Calculated properties

r2SCAN+rVV10 run on nickel hexathiohypodiphosphate (NiPS3) (C2/m, monoclinic), -1% biaxial strain in the (001) plane (remark: doubtful) finished: mean electron mass = 1.73 m_e
GGA-PBEsol run on NiCu2Al (R-3m, rhombohedral) finished: volume = 11.9 Å³/atom